First-principles data

Ir (311) surface, 3.5 Å thick
functional: PBEsol
density of states within about 0.2 eV of the Fermi energy: 1.612 states/eV per atom

Ti3Se2 in I4/mmm, isolated sheet, layer number N = 1
functional: r2SCAN+D3(BJ)
density of states within about 0.2 eV of the Fermi energy: 0.412 states/eV per atom

LaScTiIr2 in I-4m2, (100) surface, 6.4 Å film
functional: r2SCAN+D3(BJ)-ATM
density of states within about 0.2 eV of the Fermi energy: 0.796 states/eV per atom

WIr8 (001) surface in I4/mmm, 7.7 Å thick
functional: LDA
density of states within about 0.2 eV of the Fermi energy: 1.275 states/eV per atom

Ni2HfGe2 (100) surface in P4/nmm, 5.6 Å thick
functional: PBEsol
density of states within about 0.2 eV of the Fermi energy: 0.730 states/eV per atom

HfB in Cmcm
functional: HSEsol
density of states within about 0.2 eV of the Fermi energy: 0.324 states/eV per atom
avg. Fermi velocity v_F: 6.509 10⁵ m/s

CrRh3 in Pm-3m
functional: PBEsol+SOC
density of states within about 0.2 eV of the Fermi energy: 0.986 states/eV per atom
largest local magnetic moment (spin contribution): 1.820 μB
magnitude of the largest atomic orbital magnetic moment: 0.023 μB

Fe6Ge2P (10-10) surface in P-62m, 5.5 Å thick
functional: PBEsol
density of states within about 0.2 eV of the Fermi energy: 0.902 states/eV per atom
spin polarization near E_F: -46.21 %
largest local magnetic moment (spin contribution): 2.497 μB

SrScSn, (100) film, about 7 Å thick (on the ordered crystal's own axes), with Zr for the outermost Sc
functional: rev-vdW-DF2
density of states within about 0.2 eV of the Fermi energy: 1.410 states/eV per atom

W4MoSi10 in C2/m, (001) surface, 14.8 Å film
functional: r2SCAN
density of states within about 0.2 eV of the Fermi energy: 0.337 states/eV per atom

VRu3, (111) surface slab, approximately 9 Å thick, with Ni on the outermost Ru sites
functional: PBEsol
density of states within about 0.2 eV of the Fermi energy: 1.190 states/eV per atom

CaScSe2 (100) surface in P4/nmm, 4.0 Å thick
functional: vdW-DF3-opt2
density of states within about 0.2 eV of the Fermi energy: 0.768 states/eV per atom

NpAs2 (100) surface in P4/nmm, 7.8 Å thick
functional: PBEsol+SOC
density of states within about 0.2 eV of the Fermi energy: 1.757 states/eV per atom
largest local magnetic moment (spin contribution): 3.130 μB
magnitude of the largest atomic orbital magnetic moment: 3.394 μB

BaSrPd2P2 (11-20) surface in P-3m1, 8.3 Å thick
functional: WC
density of states within about 0.2 eV of the Fermi energy: 0.753 states/eV per atom

YHfSb, (100) surface slab, ca. 8 Å thick, in the ordered crystal's own setting, outermost Y sites occupied by Sc
functional: r2SCAN
density of states within about 0.2 eV of the Fermi energy: 1.174 states/eV per atom

Fe4Co5 in I4/mmm
functional: r2SCAN
density of states within about 0.2 eV of the Fermi energy: 0.597 states/eV per atom
spin polarization near E_F: -56.88 %
largest local magnetic moment (spin contribution): 2.961 μB

Pt2Au, (0001) surface slab, thickness ≈ 14 Å, indexed as {111} in the underlying cubic cell, Ir substituted for the outermost Pt
functional: PBEsol
density of states within about 0.2 eV of the Fermi energy: 1.661 states/eV per atom

Zr6Ga2Al (10-10) surface in P-62m, 13.0 Å thick
functional: HSE06
density of states within about 0.2 eV of the Fermi energy: 0.981 states/eV per atom

ZrS, (100) surface slab, around 9 Å in thickness
functional: r2SCAN
density of states within about 0.2 eV of the Fermi energy: 0.520 states/eV per atom

TaRu3Ge2 in P4/mmm
functional: LDA
density of states within about 0.2 eV of the Fermi energy: 0.571 states/eV per atom

Hf2PtAu, (001) surface slab, ca. 13 Å thick, in the ordered crystal's own setting, outermost Hf sites occupied by Zr
functional: r2SCAN
density of states within about 0.2 eV of the Fermi energy: 0.586 states/eV per atom

Y2Pd2Au (100) surface in P4/mbm, 3.7 Å thick
functional: rMS-RPBEl
remark: doubtful
density of states within about 0.2 eV of the Fermi energy: 0.970 states/eV per atom

NbMoS3Se in Pm, isolated sheet, 2 monolayers
functional: HSE06+D3(BJ)
density of states within about 0.2 eV of the Fermi energy: 0.337 states/eV per atom

AgCuAl4 (11-20) surface in P3m1, 4.2 Å thick
functional: HISS
remark: doubtful: the cells may differ in a second way, such as a distortion that only some of them made, so their differences needn't come from the stated change
density of states within about 0.2 eV of the Fermi energy: 0.398 states/eV per atom